Simulation summary

LAK on r²SCAN geometries gives an O atom (bonded to 1 In, 1 Ga and 1 Zn; 2.97 Å from the defect) at interstitial H (charge +1; as a hydroxyl; nearest metals Ga at 2.5 Å, Zn at 2.6 Å, Zn at 2.6 Å, Ga at 2.7 Å and In at 2.7 Å) in amorphous 1:1:2 indium-gallium-zinc oxide (remark: such values missed their lab check; a learned potential made the glass) a ¹⁷O quadrupole coupling C_Q (eQV_zz/h) of 4.81 MHz.